DFT results

hexagonal HfPdSi (10-10) (No. 189), 18.9 Å film by HISS -> calculated VBM–CBM gap 0.0 eV
tetragonal ScCu2O4 (No. 88), neutral Cu vacancy defect, 28-atom cell, from the pure elements by BEEF-vdW (remark: doubtful: it includes the strain energy of another functional's geometry) -> formation energy 2.0 eV
monoclinic HfS2Cl2 (No. 12) by rev-vdW-DF2 -> lowest ω_opt(Γ) (< 0 if imaginary) 86.35 cm-1
InSb3S6 (Cmc21), sheet, 1 layer by HSE06+D3 -> average nearest-neighbor distance 2.445 Å, vertical distance between the top and bottom atoms 6.130 Å, unit cell dimension a 6.662 Å, b 11.31 Å
orthorhombic RbSr2BiO5 (No. 71), N-on-O substitution (6-fold site), 1 in 20 by SevenNet-0 (machine-learned potential) -> substitution energy E_sub 4.8 eV
Pt5S3Se6Te (P3m1), neutral Li interstitial, 45-atom cell, from the pure elements by r2SCAN+D3(BJ) -> formation energy -1.4 eV
monoclinic FeSbSe (No. 14) by DFT (r2SCAN) -> calculated VBM–CBM gap 0.7 eV
tetragonal YNi4Sb2 (No. 136) by HISS+SOC -> calculated VBM–CBM gap 0.0 eV
tetragonal Sr2MgAu (110) (No. 123), 13.4 Å film by r2SCAN+SOC -> calculated VBM–CBM gap 0.0 eV
tetragonal ScHf4Rh5 (101) (No. 123), 6.3 Å film by hybrid DFT (HSE06) -> electronic DOS in a window of about ±0.2 eV centered on the Fermi energy 0.627 states/eV per atom
monoclinic HfZr2TiS2O6 (No. 5) by DFT (r2SCAN) -> V/N 17 Å³ per atom
PdNi2Al3 (P4/mmm), (101) surface, 5.5 Å film by optB86b-vdW -> calculated VBM–CBM gap 0.0 eV
hexagonal Ti4GaC2As (11-20) (No. 187), 4.6 Å film by DFT (r2SCAN) -> average nearest-neighbor distance 2.178 Å, slab thickness between the outermost nuclei 3.926 Å, shortest nearest-neighbor distance 1.995 Å
monoclinic TiO by OFR2 (remark: doubtful: it includes the strain energy of another functional's geometry) -> formation enthalpy -2.7 eV atom⁻¹ [experimental value: formation enthalpy -542.66 kJ/mol (alpha)]
monoclinic Pb5S2SeTe2 (010) (No. 12), 6.5 Å film by DFT (LDA) -> electron affinity 4.4 eV
rhombohedral KUF6 (11-20) (No. 148), 7.7 Å film by LDA+U -> ionization potential 9.1 eV
TlI3 (Pnma), (001) surface, 9.6 Å film by DFT (r2SCAN) -> electron affinity 4.4 eV
orthorhombic GeS2 (010) (No. 43), 20.7 Å film by PBEsol+D3(BJ) -> calculated VBM–CBM gap 1.6 eV [experimental value: bulk GeS2 (amorphous): optical gap 3.07 eV (298 K, Tauc gap)]
orthorhombic CaAuIn (No. 62), Pb-on-In substitution, 12.5% Pb by hybrid DFT (HSE06) -> electronic DOS in a window of about ±0.4 eV centered on the Fermi energy 0.373 states/eV per atom
Mg3Ir2Cu (Cmmm), (100) surface, 8.6 Å film by DFT-PBEsol -> work function Φ 3.9 eV
Hf6AgSb2 (P-62m) by DFT-PBEsol -> V/N 21 Å³ per atom
Ga2SeS, neutral S antisite on the Ga site (next to 1 Ga, 2 S and 1 Se) in a sheet, 32-atom cell by HISS -> calculated ε(lowest unoccupied) − ε(highest occupied) 1.719 eV, total spin magnetic moment of the cell 1 μ_B, highest spin moment of any atom 0.479 μ_B
monoclinic ZrTi3V2Si6 (No. 6), neutral Si vacancy defect (next to 4 Si and 8 Ti), 24-atom cell by DFT (r2SCAN) -> mean radial displacement of the defect's first coordination shell (positive outward) -0.010 Å, maximum host-atom displacement 0.293 Å
Sc4AsTe3 (I4/mmm) by DFT-PBEsol -> electronic DOS in a window of about ±0.4 eV centered on the Fermi energy 0.578 states/eV per atom
CaIn2Ga2 (I4/mmm), neutral In vacancy, 25-atom cell, from the pure elements by hybrid DFT (HSE06) (remark: doubtful: it includes the strain energy of another functional's geometry) -> formation energy 0.4 eV
hexagonal Sc2RuAl3 (10-10) (No. 194), 9.1 Å film by hybrid DFT (HSE06) (remark: doubtful: it includes the strain energy of another functional's geometry) -> specific surface energy 1.5 J/m^2
tetragonal FeCo4Ga5 (No. 123) by PBEsol+DMFT -> largest local d moment surviving at long times in the paramagnet 0.507 μ_B, max. d-shell μ_inst 1.760 μ_B, quasiparticle mass renormalization 1.535
monoclinic CsThS2F (No. 11) by DFT-PBEsol (remark: doubtful) -> orientationally averaged effective hole mass (harmonic average) 1.454 mₑ
monoclinic Ba2CaWO6 (010) (No. 12), 5.9 Å film by SG4 -> ionization potential 4.8 eV
cubic Ba2IrZnO6 (No. 225) by DFT-PBEsol (remark: not the ground state) -> Hill shear modulus 60.75 GPa, aggregate Young's modulus Y (VRH) 159.4 GPa, elastic stiffness constant C11 197.2 GPa, elastic stiffness constant C12 112.9 GPa, elastic stiffness constant C44 77.61 GPa, Poisson's ratio (Voigt–Reuss–Hill average) 0.312
monoclinic RhCu5 (010) (No. 12), 7.3 Å film by DFT (LDA) (remark: doubtful: it includes the strain energy of another functional's geometry) -> specific surface energy 2.3 J/m^2
hexagonal Pt2B (No. 194) by DFT (r2SCAN) -> unit cell dimension a 2.933 Å, lattice parameter c 10.33 Å